Computed values

r2SCAN+rVV10 predicts that a free-standing (011) slab of polar orthorhombic (Pca21) Hf0.5Zr0.5O2 with 4 cation layers (polar axis c, Hf and Zr in alternate planes, 1×2 cell, with 1 × (O²⁻ added on the positive face and O²⁻ taken off on the negative face) per 75 Å² cell, faces named by its polarization as cut) (remark: not checked against measurements; the film left that phase as it relaxed, and what it became depends on the search) has a mean M–(μ_2-O) bond distance on the face with positive bound charge of 2.00 Å, an average Bader charge on O atoms bonded to 2 cations at the positively polarized surface of -1.22 e, a mean M–(μ_3-O) bond distance on the face with positive bound charge of 2.11 Å and an average Bader charge on O atoms bonded to 3 cations at the positively polarized surface of -1.30 e.
r2SCAN+rVV10 predicts that an isolated slab with 3 metal-atom layers built from bulk P21/c ZrO2 in the (001) orientation (zero adsorbate coverage) (remark: not checked against measurements; it may have no barrier to the lower form; only metastable) has a mean M–(μ_2-O) bond distance on the face with the higher vacuum energy level of 2.04 Å, a mean net atomic charge from Bader analysis for oxygen bonded to 2 cations at the surface with the higher vacuum energy level of -1.28 e, a mean M–(μ_3-O) bond distance on the face with the higher vacuum energy level of 2.06 Å, a mean net atomic charge from Bader analysis for oxygen bonded to 3 cations at the surface with the higher vacuum energy level of -1.29 e, a mean M–(μ_4-O) bond distance on the face with the higher vacuum energy level of 2.26 Å and a mean net atomic charge from Bader analysis for oxygen bonded to 4 cations at the surface with the higher vacuum energy level of -1.37 e.
r2SCAN+rVV10 gives a free-standing SnO2(101) thin film (rutile, P42/mnm, 7 cation layers) (zero adsorbate coverage) (remark: not checked against measurements) a mean cation–O bond length for 2-coordinate O at the surface of 1.99 Å, a mean Bader charge q_B of μ_2-O at the surface of -1.20 e, a mean cation–O bond length for 3-coordinate O at the surface of 2.13 Å and a mean Bader charge q_B of μ_3-O at the surface of -1.26 e.
r2SCAN+rVV10 predicts that a free-standing (111) slab of polar orthorhombic (Pca21) HfO2 with 5 cation layers (bulk P ∥ c, 1×2 cell, 1 × [OH⁻(ads) on the +P face, H⁺(ads) on the −P face] per 90 Å² cell) (remark: not checked against measurements) has a mean M–(μ_2-O) bond distance on the face with positive bound charge of 2.01 Å, an average Bader charge on O atoms bonded to 2 cations at the positively polarized surface of -1.28 e, a mean M–(μ_3-O) bond distance on the face with positive bound charge of 2.16 Å, an average Bader charge on O atoms bonded to 3 cations at the positively polarized surface of -1.33 e, a mean M–(μ_4-O) bond distance on the face with positive bound charge of 2.18 Å and an average Bader charge on O atoms bonded to 4 cations at the positively polarized surface of -1.34 e.
r2SCAN+rVV10 predicts that a freestanding (100)-oriented cubic fluorite CeO2 (Fm-3m) film 3 cation layers thick (zero adsorbate coverage) (remark: not checked against measurements) has a mean cation–O bond length for 2-coordinate O at the surface of 2.16 Å, a mean Bader charge q_B of μ_2-O at the surface of -1.12 e, a mean cation–O bond length for 4-coordinate O at the surface of 2.37 Å and a mean Bader charge q_B of μ_4-O at the surface of -1.21 e.
r2SCAN+rVV10 gives the 8-cation-layer brookite TiO2(010) slab in vacuum (bare slab, Miller indices for a 9.2 × 5.4 × 5.1 Å cell) (remark: not checked against measurements) a mean cation–O bond length for 2-coordinate O at the surface of 1.83 Å, a mean Bader charge q_B of μ_2-O at the surface of -1.08 e, a mean cation–O bond length for 3-coordinate O at the surface of 1.94 Å and a mean Bader charge q_B of μ_3-O at the surface of -1.17 e.
r2SCAN+rVV10 gives an isolated slab of 12 cation layers cleaved from bulk α-Al2O3 (corundum, R-3c) along the (10-10) plane (hkl for a 4.8 × 4.8 × 13.0 Å cell, ε_biax = -2%, bare) (remark: not checked against measurements) a mean cation–O bond length for 2-coordinate O at the surface of 1.75 Å, a mean Bader charge q_B of μ_2-O at the surface of -1.63 e, a mean cation–O bond length for 3-coordinate O at the surface of 1.86 Å and a mean Bader charge q_B of μ_3-O at the surface of -1.66 e.
r2SCAN+rVV10 gives a free-standing (10-10) film of 3 cation layers cut from hexagonal (P-3m1) La2O3 (bare slab, Miller indices for a 3.9 × 3.9 × 6.1 Å cell) (remark: not checked against measurements) a mean cation–O bond length for 2-coordinate O at the surface of 2.22 Å, a mean Bader charge q_B of μ_2-O at the surface of -1.35 e, a mean cation–O bond length for 4-coordinate O at the surface of 2.47 Å and a mean Bader charge q_B of μ_4-O at the surface of -1.39 e.